Formula; Space group; Case; Functional; Calculated band gap [eV]
NiTeSe; P3m1; (11-20) surface, 5.6 Å film; LDA; 0.00